DFT results

Ti(CH3NCH2)(N(CH3)2)2Cp adsorbed on Si-terminated C54-TiSi2(111) | rev-vdW-DF2 (remark: this method missed its lab check) | formation energy (against Ti(s), CH4(g), NH3(g) and H2(g)): 8.54 eV
gas-phase dissociative ionization e⁻ + HfEt(NMe2) → Hf(NMe2)⁺ + C2H5 + 2 e⁻ | r2SCAN-D4//ωB97X-D3(BJ) (remark: not checked against measurements; the spin-orbit correction may lower a closed shell slightly too much) | thermochemical threshold energy at 0 K: 8.57 eV
α-quartz silicon dioxide (space group P3221), Al(Si)-V(O) pair, charge 0, spin 1/2, about C1 symmetry, nucleus: O with 2 Si at 1.61 to 1.63 Å, 1.61 Å from the atom with the most spin | PBEsol on HSE06 geometries (remark: this charge is never the stable one) | isotropic ¹⁷O hyperfine coupling a: -65.4 MHz | axial ¹⁷O hyperfine coupling b (A∥ = a + 2b): -5.96 MHz | quadrupole coupling eQVzz/h of ¹⁷O: -5.46 MHz | net spin on the atom (in its Voronoi cell): 0.044 electrons
gadolinium-doped wurtzite GaN (8.33% of cation sites), (0001) film, equibiaxial strain 0%, one SQS realization (Ga44Gd4N48), lowest unconstrained path found for polarization switching in 48 f.u. | r2SCAN+rVV10 (remark: not checked against measurements) | switching barrier: 100.1 meV per formula unit
non-crystalline In–Ga–Zn oxide with [In]:[Ga]:[Zn] = 10:1:1, In atom (bonded to 5 O; 2.57 Å from the defect) at interstitial H (charge -1; as a hydroxyl; nearest metals Zn at 2.3 Å, Ga at 2.4 Å, In at 2.6 Å, In at 2.6 Å and In at 2.9 Å) | LAK on r2SCAN geometries (remark: such values missed their lab check, which had only other elements; a learned potential made the glass; it may ionize in a larger cell; metals trap two of the electrons, and in HSE06 such forms are almost never as stable as charge +1; includes a lasting rearrangement of the glass) | quadrupole coupling C_Q of ¹¹⁵In: 274 MHz
Ga dangling bond (backed by three N) with added OH near the interface of SiO2 on the polar faces of GaN, interface 1 (SiO2 on Ga-polar GaN(0001)), 0.7 Å into the GaN | r2SCAN (remark: one site in one model; the site was built around H, so may be tight; a lower structure may be missing; the defect moves or rebonds away from this site; not checked against measurements) | binding energy (positive if bound) relative to a free OH radical (charge +1 before and after): 3.43 eV | binding energy (positive if bound) relative to a free OH radical (Fermi level at the VBM of GaN): 5.31 eV | binding energy (positive if bound) relative to a free OH radical (Fermi level at mid-gap of GaN): 4.13 eV
O-vacancy defect in a-In-Ga-Zn-O of metal composition In:Ga:Zn = 1:4:1 (atomic) | HSE06 (relaxed in HSE06) + transition-state theory with r2SCAN prefactors (remark: a learned potential made the glass; not checked against measurements) | standard deviation over samples of the activation energy of the defect's diffusivity (charge +2, 100 to 400 °C): 0.37 eV
tetragonal (P42/nmc) Hf0.5Zr0.5O2 with Co on 6.25% of the cation sites and compensating vacancies on 3.12% of the O sites, stress-free, one quasi-random Hf15Zr15Co2O62 cell | r2SCAN+rVV10 | effective coordination number of Co: 4.9 | mean bond length of Co: 2.068 Å | effective coordination number of Hf: 6.5 | mean bond length of Hf: 2.129 Å | effective coordination number of Zr: 6.9 | mean bond length of Zr: 2.157 Å
amorphous In2O3 (a-In2O3), O atom (of a hydroxyl; neighbours In at 2.18 Å (which has 6 O), In at 2.23 Å (5 O), In at 2.36 Å (6 O); H at 0.984 Å; 0.98 Å from the defect) at interstitial H (charge +1; as a hydroxyl; nearest metals In at 2.5 Å, In at 2.6 Å, In at 2.9 Å, In at 3.1 Å and In at 3.3 Å) | r2SCAN with a full core hole (remark: such values missed their lab check; a learned potential made the glass; the structure isn't a minimum in HSE06) | shift of the onset of the O K-edge absorption (relative to the same atom without the defect): 2.02 eV | shift of the centroid of the O K-edge absorption (relative to the same atom without the defect): 0.71 eV
gas-phase dissociation Mn(OAc)⁺ → Mn + OAc⁺ (rearranged) | ωB97M-V//ωB97X-D3(BJ) (remark: not checked against measurements) | dissociation energy at 0 K: 4.23 eV
nitrogen-doped 2H-WS2 (P63/mmc) at a doping level of 5.7×10²⁰ atoms/cm³ (1.56% S-site substitution), layered bulk, neutral dopants in a periodic supercell, undoped r2SCAN+rVV10 lattice parameters, without SOC | LAK on r2SCAN+rVV10 geometries (remark: not checked against measurements) | number of free holes per dopant: 1
gaseous AlF3(PMe3) | PBE0-D3(BJ) | dipole moment: 7.65 D | HOMO energy: -8.52 eV | calculated HOMO-LUMO gap: 7.91 eV | zero-point energy: 321.1 kJ/mol | standard entropy at 298 K: 446 J/(mol K) | harmonic wavenumber of the strongest infrared band: 860 cm-1